Simulation summary

With r²SCAN+rVV10, we obtain for the band of the Hf-Cl stretch of Cl bonded to Hf (one mode per cell) at the reacting site after the step La-O-H* + HfCl4 → La-O-HfCl3* + HCl (earlier: LaCp3 binds at O-H and loses Cp as CpH, then H2O replaces the grafted group's Cp with OH, releasing CpH (twice)) on α-cristobalite SiO2(101) with 4.9 single silanols per nm² (1.6 nm² cell) (remark: the product may have lower forms) an average length of the bonds undergoing the stretching vibration of 2.364 Å and a k∥ (Cartesian, interatomic, along the bond) of 12.6 eV/Å².
Calculations on the band of the symmetric Si-C stretch of CH3 bonded to Si (one mode per cell) at the reacting site before the step O-SiMe3* + AlMe3 → O-AlMe2* + SiMe4 (earlier: SiMe3(NMe2) binds at O-H and loses NMe2 as HNMe2) on α-Al2O3(0001) (hydroxylated, bridging OH: 15.3 nm⁻²) (1.4 nm² cell) with DFT-PBEsol yield an average length of the bonds undergoing the stretching vibration of 1.887 Å.
With rev-vdW-DF2, we obtain for the band of the Hf-F stretch of F bonded to Hf and Mo (one mode per cell) at the reacting site after the step O-MoF5* + H2O → O-MoF4(OH)* + HF (earlier: MoF6 binds at O-H and loses F as HF) on hydroxylated m-HfO2(-111) (2.3 terminal OH and 2.3 μ-OH per nm²) (1.3 nm² cell) (remark: other bonds also changed, which the equation doesn't show; the product may have lower forms) an average length of the bonds undergoing the stretching vibration of 2.149 Å.
With DFT-PBEsol, we obtain for the band of the symmetric Si-H stretch of SiH2 bonded to two Si (one mode per cell) at the reacting site after the step Si2H6(g) → Si2H5* + H* (at two neighbouring top atoms (bare Si and bare Si)) on otherwise H-passivated (111) surface of Si (1.2 nm² cell) (remark: the product may have lower forms) an average length of the bonds undergoing the stretching vibration of 1.504 Å.
With r²SCAN+rVV10, we obtain for the band of the O-H stretch of OH bonded to Ga and In (one mode per cell) at the reacting site after the step O-SiH2(NEt2)* + H2O → O-SiH2(OH)* + HNEt2 (earlier: SiH2(NEt2)2 binds at O-H and loses NEt2 as HNEt2) on amorphous InGaZnO4 with a surface OH density of 6.9 nm⁻² (1.2 nm² cell) (remark: one small patch, and a learned potential made the glass; the product may have lower forms) an average length of the bonds undergoing the stretching vibration of 0.962 Å and a k∥ (Cartesian, interatomic, along the bond) of 49.9 eV/Å².
Calculations on the band of the N-C stretch of CH3 bonded to N (mixed with the C-C stretch of CH3 bonded to C; the 3rd highest in wavenumber of 3 such; 2 modes per cell) at the reacting site after the step N-H* + Hf(NEtMe)4 → N-Hf(NEtMe)3* + HNEtMe on β-Si3N4(0001) with NH2 and NH coverages of 6.0 and 6.0 nm⁻² (1.5 nm² cell) with rev-vdW-DF2 (remark: the product may have lower forms) yield an average length of the bonds undergoing the stretching vibration of 1.462 Å.